DFT results

Task: estimate the HSE06 ΔSCF on r2SCAN+rVV10 geometries result for a surface Zn atom (bonded to O and 2 F, and to F of the adsorbate; 0.8 Å below the adsorbate-free surface's top heavy atom) beside reacted F2 (split into 2 × F (on Zn)) on fluorinated wurtzite ZnO(10-10) with 11.9 F per nm² (coverage 0.75 per nm²) (remark: its lab check passed, but had no case like this; the surface is metastable, as it has a lower form; its calibration, in a metal, may not carry over; other products may be lower).
Answer: BE(Zn 2p3/2) relative to E_vac of the surface prior to adsorption (single-line experimental calibration) 1028.58 eV